Simulation summary

At the DFT-r2SCAN level, rhombohedral EuPaP2 (space group R-3m) shows a P 3p PDOS per atom integrated over occupied states of 3.5 and a band center ε_3p − E_F of occupied P states of -2.81 eV.